With r2SCAN, we obtain for P trapped at a vacancy of Ti in Ti2AlC [P63/mmc] (P next to 5 Ti and 7 Al, one Al atom moved from its own site to a site of Ti) a shortest P-Ti distance of 2.68 Å, a shortest P-Al distance of 2.93 Å and a distance of P from the nearest ideal Al site (a vacated one) of 0.31 Å.